NiCa₂C₂ [P3̄m1, no. 164], (010) surface plane, 8.9 Å film / hybrid DFT (HSE06) / calculated bandgap energy: 0.00 eV